Calculated properties

* monoclinic Pd3SnO8 (P2/m): DFT (r2SCAN) density 6.37 g/cm³, cohesive energy 3.95 eV/atom
* tetragonal LiScF4 (lithium scandium tetrafluoride) (I41/a): DFT (r2SCAN) density 3.42 g/cm³, energy above competing phases -9 meV/atom, cohesive energy 5.42 eV/atom
* orthorhombic KNbO2F2 (Ama2): DFT (r2SCAN) density 3.59 g/cm³, energy above competing phases 25 meV/atom, cohesive energy 5.56 eV/atom
* tetragonal Mo8Si15 (I4/mmm): DFT (r2SCAN) density 6.40 g/cm³, energy above competing phases 44 meV/atom, cohesive energy 5.43 eV/atom, states at Fermi level 0.17 per eV per atom
* tetragonal Sr2Hg2Nb3O10 (I4/mmm): r2SCAN+rVV10 density 6.65 g/cm³, energy above competing phases 65 meV/atom, cohesive energy 5.88 eV/atom, states at Fermi level 0.04 per eV per atom
* rhombohedral TiNbO3 (R-3): DFT (r2SCAN) density 5.71 g/cm³, cohesive energy 6.72 eV/atom, states at Fermi level 0.136 per eV per atom
* hexagonal Zn5O4S (P63/mmc): DFT (r2SCAN) density 6.42 g/cm³, energy above competing phases 269 meV/atom, cohesive energy 3.40 eV/atom, states at Fermi level 0.05 per eV per atom
* orthorhombic C2ON2 (Pbcn): DFT (r2SCAN) density 3.42 g/cm³, energy above competing phases 449 meV/atom, cohesive energy 5.50 eV/atom
* orthorhombic LaGaGeO5 (Pbam): DFT (r2SCAN) density 6.28 g/cm³, energy above competing phases 21 meV/atom, cohesive energy 5.67 eV/atom
* tetragonal Li4IrH5 (I4/m): DFT (r2SCAN) density 4.62 g/cm³, energy above competing phases 53 meV/atom, cohesive energy 2.94 eV/atom, states at Fermi level 0.13 per eV per atom
* cubic LaAuPb (F-43m): r2SCANh density 10.37 g/cm³, energy above competing phases -122 meV/atom
* monoclinic Ti3Nb3W2O16 (C2): optB86b-vdW density 6.45 g/cm³, energy above competing phases 69 meV/atom, states at Fermi level 0.28 per eV per atom
* rhombohedral TiSnGe2Se6 (R3): r2SCAN+rVV10 density 5.17 g/cm³, energy above competing phases 35 meV/atom, cohesive energy 3.85 eV/atom
* tetragonal DyPaNi2B8 (I4/mmm): DFT (r2SCAN) density 8.25 g/cm³, energy above competing phases 3 meV/atom, states at Fermi level 0.45 per eV per atom
* LaAgRu4O12 (C2/m): DFT (r2SCAN) density 5.97 g/cm³, energy above competing phases -10 meV/atom, cohesive energy 5.07 eV/atom
* rhombohedral Li3LaTi2Nb2O12 (R3): DFT (r2SCAN) density 4.85 g/cm³, energy above competing phases 40 meV/atom, cohesive energy 6.30 eV/atom
* trigonal KPrCdZnS4 (P3m1): DFT (r2SCAN) density 3.97 g/cm³, energy above competing phases 61 meV/atom
* orthorhombic Al2O3 (alumina) (Cmc21): DFT (r2SCAN) density 2.58 g/cm³, energy above competing phases 98 meV/atom, cohesive energy 6.35 eV/atom [observed: Al2O3 (phase not stated): density = 3.97 g/cm³ (298 K, fibers), cohesive energy = 6.33 eV per atom (atomization enthalpy at 298 K, from measured heats, thermochemical cycle)]
* tetragonal ZnBeGe2N4 (I-4): DFT (r2SCAN) density 5.59 g/cm³, energy above competing phases 38 meV/atom, cohesive energy 4.54 eV/atom
* Mg13O12(O2) (R-3): DFT (r2SCAN) density 3.52 g/cm³, energy above competing phases 84 meV/atom, cohesive energy 5.08 eV/atom
* orthorhombic CsHgP (Cmcm): r2SCAN+rVV10 density 5.61 g/cm³, energy above competing phases 82 meV/atom, cohesive energy 2.07 eV/atom
* InGa3Sb4 (P-43m): DFT (r2SCAN) density 5.54 g/cm³, energy above competing phases 15 meV/atom, cohesive energy 2.86 eV/atom
* orthorhombic Ca2Al3 (Fdd2): DFT (r2SCAN) density 2.19 g/cm³, energy above competing phases 55 meV/atom, cohesive energy 3.27 eV/atom, states at Fermi level 0.46 per eV per atom
* tetragonal Ca8Mg2NiPt (P-4m2): DFT (r2SCAN) density 2.79 g/cm³, energy above competing phases 22 meV/atom, cohesive energy 2.78 eV/atom, states at Fermi level 0.74 per eV per atom